interstitial H at the coincidence interface of B20 CoSi(001) with Ta-terminated WC-type TaN(0001), one solute atom per 1.54 nm², matched at 8:21 surface cells, rotated by 0°, TaN strained by -0.5% and -1.5% by DFT (PBEsol) (remark: the same calculation in r2SCAN missed its lab check; an idealized interface, with no sites tried inside the TaN; the interface was relaxed in a higher electronic state; the conductor would break within itself first) => Rice-Wang change in the work of separation per solute atom (negative if embrittling) (solute on the TaN fracture surface) -1.31 eV
WO2 adsorbed on the Si-terminated (112) surface of tetragonal WSi2 by rev-vdW-DF2 (remark: this method missed its lab check on binding energies; the surface itself rearranges) => harmonic free energy of adsorption at 10 Pa (200 °C) -4.48 eV, harmonic free energy of adsorption at 10 Pa (300 °C) -4.20 eV, harmonic free energy of adsorption at 10 Pa (400 °C) -3.92 eV
monoclinic (P21/c) Hf0.5Zr0.5O2 with Y on 6.25% of the cation sites and compensating vacancies on 1.56% of the O sites, clamped to the polar phase's (001) plane at +1% biaxial strain, in its own lowest orientation, one quasi-random Hf15Zr15Y2O63 cell by r2SCAN+rVV10 => volume per cation site 35.23 Å³, mean in-plane stress (positive if tensile) 2.8 GPa
gas-phase dissociation GaMe2(tBu)⁻ → GaMe(tBu) + CH3⁻ by ωB97M-V//ωB97X-D3(BJ) (remark: not checked against measurements; the ion is at best metastable) => dissociation energy at 0 K 3.14 eV
rhodium cluster (n = 6) on a monolayer MoSe2 support, prior to any reaction with the substrate by DFT (PBEsol) (remark: the same calculation in r2SCAN+rVV10 missed its lab check; the flat form isn't level) => energy of the heaped or upright form less the flat-lying form -0.81 eV
amorphous HfO2 surface with an OH density of 6.7 nm⁻², reaction O-H* + hexyne → O-(hexyne·H)* (hexyne = 3-hexyne), surface cell area 1.19 nm², p = 10 Pa by transition-state theory on r2SCAN+rVV10 (remark: this method missed its lab check on sticking probabilities; a lower path may exist; one patch of a glass that a learned potential made) => Arrhenius activation energy of the reaction from the adsorbed state (250 °C) 1.69 eV, log10 of the prefactor of the reaction from the adsorbed state in s⁻¹ (250 °C) 10.8, log10 of the rate constant of the reaction from the adsorbed state in s⁻¹ (250 °C) -5.5, log10 of the reverse rate constant in s⁻¹ (250 °C) -12.8, log10 of the reaction probability per collision (250 °C) -14.3
a-InGaO (In:Ga = 3:1), O atom (bonded to 3 In and 1 Ga; to 3 In without the defect; 3.38 Å from the defect) at an O vacancy (charge +2; the missing O was bonded to 3 In and 1 Ga; nearest metals Ga at 1.9 Å, In at 2.3 Å, In at 2.5 Å, In at 2.5 Å and In at 3.4 Å) by HSE06 on r2SCAN geometries (remark: such values missed their lab check; a learned potential made the glass; includes a lasting rearrangement of the glass) => quadrupole coupling C_Q of ¹⁷O -1.89 MHz
loss of H⁻ from AsHF2 on gas-phase electron attachment to leave neutral AsF2 by ωB97M-V//ωB97X-D3(BJ) (remark: not checked against measurements) => thermochemical threshold energy at 0 K 2.05 eV
hexagonal gallium nitride, F-vacancy pair (F_N–V_Ga), spin state with total moment 1 μB for defect charge 0 and 0 μB for defect charge -1 by hybrid DFT (HSE06) (remark: such barriers missed their lab check, and real ones can be far lower) => classical capture barrier from the configuration-coordinate curves (electron capture at charge 0) 0.38 eV, Marcus capture barrier (electron capture at charge 0) 0.49 eV, Marcus capture barrier (hole capture at charge -1) 0.36 eV
the reaction CH2C(O)CC(C)O* → CH2C(C)O* + CCO* on Mo(110) by harmonic transition-state theory on rev-vdW-DF2 (remark: this method missed its lab check on barriers) => log10 of the forward rate constant in s⁻¹ (200 °C) 7.0, log10 of the forward rate constant in s⁻¹ (300 °C) 8.2, log10 of the forward rate constant in s⁻¹ (400 °C) 9.1, log10 of the backward rate constant in s⁻¹ (300 °C, per site at unit coverages) 3.8
reaction CH* → C* + H* on Si-terminated tetragonal MoSi2(112) by r2SCAN+rVV10//rev-vdW-DF2 (remark: not checked against measurements; the surface itself rearranges) => reaction energy (each species adsorbed separately) 1.02 eV
O(2×2)/Ru(0001) surface with hcp-site O at 1/4 ML coverage, surface Ru atom (bonded to O and 9 Ru, and to C and F of the adsorbate; 1.0 Å below the adsorbate-free surface's top heavy atom) beside reacted CF2 (split into CF (on Ru) and F (on Ru)), adsorbate coverage of 0.99 per nm² by r2SCAN+rVV10 (remark: other products may be lower) => bond length Ru-O 2.05 Å, shortest bond length Ru-Ru 2.62 Å, longest bond length Ru-Ru 2.86 Å, bond length Ru-C (to the adsorbate) 2.01 Å, bond length Ru-F (to the adsorbate) 2.22 Å
ZrN (Fm-3m), dissolved Al, rich limits set by the pure elements or spontaneous vacancies, ignoring other compounds by PBEsol on r2SCAN geometries (remark: the same calculation in r2SCAN missed its lab check) => equilibrium activation energy of diffusion by Zr vacancies, from its most stable site (Zr-rich) 6.88 eV, equilibrium activation energy of diffusion by N vacancies, from its most stable site (Zr-rich) 5.07 eV, equilibrium activation energy of diffusion by Zr vacancies, from its most stable site (N-rich) 3.90 eV, equilibrium activation energy of diffusion by N vacancies, from its most stable site (N-rich) 13.99 eV
gas-phase dissociative electron attachment e⁻ + Si(O)MeF → SiMeF⁻ + O by r2SCAN-D4//ωB97X-D3(BJ) (remark: not checked against measurements) => thermochemical threshold energy at 0 K 5.81 eV
gaseous dichlorodioxochromium (CrO2Cl2), Cl atom (bonded to Cr; one of 2 alike), isolated molecule by r2SCAN+rVV10 => bond length Cl-Cr 2.11 Å
[Cu(OH)2]⁻(aq), linear, S = 0 by B3LYP-D4/C-PCM with no outer waters => O-H bond length of the most positive H 0.969 Å, zero-point energy 62.4 kJ/mol, harmonic wavenumber of the symmetric stretch of the bonds to Cu 469 cm-1, coordination number of Cu 2
gaseous Mg(iPr-amd), name: (N,N'-diisopropylacetamidinato)magnesium by ωB97X-D3(BJ) => Hirshfeld charge on the Mg atom 0.26 e, Hirshfeld charge on the N,N'-diisopropylacetamidinato ligand -0.26 e, Hirshfeld spin population on the Mg atom 0.90, Hirshfeld spin population on the N,N'-diisopropylacetamidinato ligand 0.10
bare Cu(111), ordered monolayer of the alkyne C12H5F17 (R-C≡CH → RCC* + ½ H2, R = 1H,1H,2H,2H-perfluorodecyl), 3.04 molecules per nm², 1 per cell by r2SCAN+rVV10 on rev-vdW-DF2 geometries (remark: this kind of calculation missed its lab check; such changes were mostly too negative) => change in work function on coating -0.47 eV
bixbyite In2O3 (Ia-3), Ca on In's site, charge 0, spin 1/2, on the In site with 6 O at a mean 2.18 Å, about C1 symmetry, nucleus: In with 6 O at 2.13 to 2.20 Å, 2.16 Å from the atom with the most spin by hybrid DFT (HSE06) (remark: a lower, rearranged state exists; the isotropic part lacks core polarization) => principal ¹¹⁵In hyperfine value (smallest in size) -136 MHz, principal ¹¹⁵In hyperfine value (middle in size) -138 MHz, principal ¹¹⁵In hyperfine value (largest in size) -147 MHz
pair of neutral Cu and Xe atoms in vacuum, vs. Ecm, classical scattering on the repulsive part of V(r), lowest state found by scalar-relativistic CCSD(T) (remark: not checked against measurements) => momentum-transfer cross section (at 100 eV) 4.42 Å²
CH3CH* → CH2CH* + H* on the N-terminated ε-TaN(10-11) surface by harmonic transition-state theory on rev-vdW-DF2 (remark: this method missed its lab check on barriers; the barrier may be too low, as DFT didn't follow the whole path) => log10 of the forward rate constant in s⁻¹ (200 °C) 7.4, log10 of the forward rate constant in s⁻¹ (300 °C) 8.3, log10 of the forward rate constant in s⁻¹ (400 °C) 9.0, log10 of the backward rate constant in s⁻¹ (300 °C, per site at unit coverages) 1.7
reaction [Ba(H2O)9]²⁺ + C5H7O2⁻ ⇌ [Ba(C5H7O2)(H2O)6]⁺ + 3 H2O in aqueous solution, ligand, in any protonation state: acetylacetonate by r2SCAN-D4/SMD//B3LYP-D4 with 12 explicit outer waters (remark: the same calculation in ωB97M-V/SMD missed its lab check; the method's mean absolute error on like measurements is 1.9 log units) => log10 of the binding constant at 25 °C 2.4
CH3N(C)CHCN(CH2)CH3 adsorbed on Co(0001) by optB88-vdW//rev-vdW-DF2 (remark: the same calculation in rev-vdW-DF2 missed its lab check) => formation energy (against CH4(g), NH3(g) and H2(g)) 6.69 eV
amorphous SiO2 surface with an OH density of 4.1 nm⁻², reaction [C4H12NSi]* + Ru(cymene)(chd) → [C4H12NSi]Ru(cymene)* + chd (Ru(cymene)(chd) = (1,3-cyclohexadiene)(p-cymene)ruthenium) at a full inhibitor layer of bis(dimethylamino)dimethylsilane (bound by SiMe2(NMe2)2 + H* → SiC4H12N* + C2H7N; 2.1 per nm²), surface cell area 1.45 nm², p = 10 Pa by transition-state theory on HSE06-D3(BJ)//r2SCAN+rVV10 (remark: not checked against measurements; no saddle was found; one patch of a glass that a learned potential made; the products lie above the transition state; the slab has a lower form; with estimated vibrations) => log10 of the reaction probability per collision (250 °C) -28.4